First-principles data

## tetragonal GeRb2Se4Zn (space group I-42m), -2% biaxial strain in the (100) plane
DFT-r2SCAN results
lowest optical phonon at the zone centre (negative if imaginary): 49.77 cm⁻¹
mean electronic relative permittivity: 4.978
long-wavelength refractive index (mean over directions): 2.231

## CrSnO2 (space group P63/mmc), +1.5% biaxial strain in the (11-20) plane
PET-OMat-S (machine-learned potential) results
lowest optical phonon at the zone centre (negative if imaginary): 39.63 cm⁻¹

## tetragonal PtV (space group P4/mmm)
DFT-r2SCAN results
lowest optical phonon at the zone centre (negative if imaginary): 171.6 cm⁻¹

## SrMgAgSn2 (space group I-4m2), -3% uniaxial strain along [001]
DFT-PBEsol results
lowest optical phonon at the zone centre (negative if imaginary): 28.63 cm⁻¹

## orthorhombic CaCdS4Zn2 (space group Amm2), -0.75% uniaxial strain along [100]
DFT-r2SCAN results
lowest optical phonon at the zone centre (negative if imaginary): 47.26 cm⁻¹
mean electronic relative permittivity: 5.019
long-wavelength refractive index (mean over directions): 2.240

## trigonal F6LiRbZn (space group P312), on the lattice of RbLiHgF6
HISS results
remark: doubtful: a missing or small moment may come from starting with too little spin, or none
lowest optical phonon at the zone centre (negative if imaginary): -2286 cm⁻¹

## HfNb3PdIn (space group P1)
PET-MAD-S 1.6 (machine-learned potential) results
lowest optical phonon at the zone centre (negative if imaginary): 54.97 cm⁻¹

## orthorhombic PtTe2 (platinum ditelluride) (space group Pnnm)
HISS results
lowest optical phonon at the zone centre (negative if imaginary): 36.06 cm⁻¹

## Ga2Al3As5 (space group Cm), -2.4% uniaxial strain along [100]
DFT-PBEsol results
lowest optical phonon at the zone centre (negative if imaginary): 68.20 cm⁻¹

## Cu2CdVS2Se2 (space group Fmm2)
DFT-r2SCAN results
lowest optical phonon at the zone centre (negative if imaginary): 56.83 cm⁻¹

## In5P4Sb (space group Imm2)
DFT-PBEsol results
lowest optical phonon at the zone centre (negative if imaginary): 39.26 cm⁻¹

## orthorhombic MoNb5 (space group Cmmm)
HSEsol results
remark: doubtful: differences from other cells or methods may come from unequal k-meshes, smearings or other settings
lowest optical phonon at the zone centre (negative if imaginary): 119.4 cm⁻¹

## orthorhombic MgTe3Zn2 (space group Imm2)
DFT-r2SCAN results
lowest optical phonon at the zone centre (negative if imaginary): 54.46 cm⁻¹
mean lattice thermal conductivity at 300 K: 13.69 W/(m K)
mean lattice thermal conductivity at 300 K with a single isotope of each element: 14.15 W/(m K)

## tetragonal InN2Sc (space group P4/nmm)
DFT (LDA) results
lowest optical phonon at the zone centre (negative if imaginary): 117.0 cm⁻¹

## cubic PtGe (platinum monogermanide) (space group P213)
DFT-HSE06 results
lowest optical phonon at the zone centre (negative if imaginary): 31.66 cm⁻¹

## cubic GaH4Rb (space group F-43m)
r²SCAN+D3(BJ)-ATM results
lowest optical phonon at the zone centre (negative if imaginary): 83.77 cm⁻¹
mean electronic relative permittivity: 2.565
long-wavelength refractive index (mean over directions): 1.602
birefringence (extraordinary less ordinary index): 0.000

## monoclinic BiLaO2Se (space group P21/m), +3% uniaxial strain along [001]
DFT-r2SCAN results
lowest optical phonon at the zone centre (negative if imaginary): 58.88 cm⁻¹
mean electronic relative permittivity: 6.551
long-wavelength refractive index (mean over directions): 2.560

## rhombohedral GeSi3Sn4 (space group R3m)
DFT-PBEsol results
lowest optical phonon at the zone centre (negative if imaginary): 26.94 cm⁻¹

## CaZn2Ga4 (space group I4/mmm)
DFT-HSE06 results
lowest optical phonon at the zone centre (negative if imaginary): -32.60 cm⁻¹

## Cd3Zn2S4Se (space group R3m), -1.5% uniaxial strain along [11-20], other dimensions held
Stillinger-Weber (force field) results
lowest optical phonon at the zone centre (negative if imaginary): 48.19 cm⁻¹

## ScZrN2 (space group P4/mmm), -1.5% uniaxial strain along [110]
HISS results
lowest optical phonon at the zone centre (negative if imaginary): 253.1 cm⁻¹

## rhombohedral CaMnO6Si2 (space group R-3), -2% uniaxial strain along [11-20]
DFT-r2SCAN results
lowest optical phonon at the zone centre (negative if imaginary): 133.5 cm⁻¹

## trigonal Te (tellurium) (space group P3121), +4.5% shear strain between [0001] and [1-100]
PET-OMat-S (machine-learned potential) results
lowest optical phonon at the zone centre (negative if imaginary): 72.87 cm⁻¹

## rhombohedral Al2B5N6P (space group R3m)
DFT-r2SCAN results
lowest optical phonon at the zone centre (negative if imaginary): 115.1 cm⁻¹